First-principles data

## CuAu-ordered Ga0.5Al0.5As (P-4m2), (100) biaxial strain, ε = -2.25%
r2SCAN results
strain energy: 12.27 meV atom⁻¹
avg. in-plane stress (+ = tension): -3.839 GPa

## ZnMoN2 (P63/mmc), (10-10) biaxial strain, ε = +0.75%
AM05 results
strain energy: 1.643 meV atom⁻¹
avg. in-plane stress (+ = tension): 3.878 GPa